Computed values

At the HSEsol level, orthorhombic CuAuS [No. 67] shows a calculated bandgap of 2.5 eV.
At the HSE level, tetragonal Ag₂InGaS₄ [No. 121] shows a total magnetic moment per atom of 0.0 μ_B/atom.